[HSE06 on r2SCAN geometries] a-InGaZnO4 model prepared by cooling at 270 K/ps, O atom (bonded to 2 In and 1 Zn at 1.91 to 2.17 Å), defect-free, quenched sample 8 (remark: such values missed their lab check; a learned potential made the glass): C_Q(¹⁷O) = -3.55 MHz
[r2SCAN+rVV10] polar orthorhombic (Pca21) ZrO2 with Y on 6.25% of the cation sites and compensating vacancies on 1.56% of the O sites, (111) film at +2% biaxial strain, one quasi-random Zr30Y2O63 cell: effective coordination of Y atoms = 6.4, mean bond length around Y = 2.278 Å, effective coordination of Zr atoms = 6.5, mean bond length around Zr = 2.151 Å, effective coordination of O atoms = 3.3, mean bond length around O = 2.157 Å
[rev-vdW-DF2] single copper solute atom on a substitutional site 2.1 Å below the (0001) surface of ruthenium: vertical position of Cu above the clean surface's outermost atoms = -2.09 Å, shift of Cu from its lattice site = 0.04 Å, Cu–Ru nearest-neighbour distance = 2.61 Å, Bader charge on Cu = 0.10 e, maximal displacement magnitude among host atoms = 0.03 Å
[CCSD(T)//ωB97X-D3(BJ)] gaseous CFClBr, name: bromochlorofluoromethyl radical: adiabatic ionisation potential (AIP) = 8.10 eV
[r2SCAN+rVV10//rev-vdW-DF2] CH2C(O)CC(C)O adsorbed on Mo(110) (remark: the same calculation in rev-vdW-DF2 missed its lab check): E_form (ref. CH4(g), H2O(g), H2(g)) = 4.97 eV
[r2SCAN on r2SCAN+rVV10 geometries] amorphous SiBCN with 8% H (modelled as Si28B24N54C8H10), one CO2 molecule, at one cell's lowest site, centred 2.78 Å from the nearest atom of the undisturbed glass, closest contact O to H 2.20 Å (remark: not checked against measurements; the glass is a bond-switching model; for the intact gas, which may also react with the glass): dissolution energy (referenced to the free gas, negative if favorable) = -0.20 eV
[DFT-r2SCAN] the Al vacancy on fcc Al(111), ideal cut (remark: not checked against measurements): Vineyard attempt frequency ν* = 8.3 THz, magnitude of the imaginary frequency at the saddle point = 3.1 THz
[HSE06 on r2SCAN geometries] amorphous phase of In-Ga-Zn-O with 3:1:2 cation stoichiometry, 12 Ga atoms, defect-free, quenched sample 7 (remark: such values missed their lab check; a learned potential made the glass): mean absolute ⁷¹Ga quadrupolar coupling constant C_Q over all sites = 15.4 MHz, mean absolute ⁷¹Ga quadrupolar coupling constant C_Q over the 9 sites coordinated by 4 O atoms = 15.0 MHz, mean absolute ⁷¹Ga quadrupolar coupling constant C_Q over the 3 sites coordinated by 5 O atoms = 16.7 MHz
[RPBE] near-interfacial V_O in an amorphous HfO2/In3GaZn2O8 bilayer, both layers amorphous, 1.2 Å into the amorphous HfO2 from interface 2, total charge 0, reaction: the O vacancy + H2 → 2 H on its cations (remark: one path at one site in one model; an end point may not be fully relaxed; may include a change elsewhere in the stack; not checked against measurements): EFS − E(site⁰) − E(H2, gas) = 0.39 eV
[rev-vdW-DF2//r2SCAN+rVV10] wurtzite CoO(0001) with 5.7 bridging OH per nm² (a model of cobalt's native oxide), reaction MoCl5 → MoCl5* (between the inhibitors) at a full inhibitor layer of aniline (bound by aniline + OH* → C6H6N* + H2O; 3.6 per nm²), 1.40 nm² cell (remark: not checked against measurements; its electronic state is in doubt; the adsorbed precursor is ionized, so this holds only at about one per cell; the top may be a constrained point on the way into the layer; this method nearly closes the oxide's gap): Ea from the adsorbed state = 0.55 eV
[a collision-limit estimate on ωB97M-V//PBE0-D3(BJ)] gas-phase reaction MoO2(iPr-amd)2 → MoO2(iPr-amd) + iPr-amd, iPr-amd: N,N'-diisopropylacetamidinato (remark: not checked against measurements): log10 of an upper bound on the high-pressure rate constant in s⁻¹ at 200 °C = -7.8, log10 of an upper bound on the high-pressure rate constant in s⁻¹ at 300 °C = -2.5, log10 of an upper bound on the high-pressure rate constant in s⁻¹ at 400 °C = 1.2
[ωB97M-V//ωB97X-D3(BJ)] product complex of the gas-phase ligand exchange SiHCl3 + Al(N(CH3)2)3 → SiHCl2N(CH3)2 + Al(N(CH3)2)2Cl, singlet (remark: not checked against measurements): H(298 K) − ΣH(free reactants, 298 K) = -170.5 kJ/mol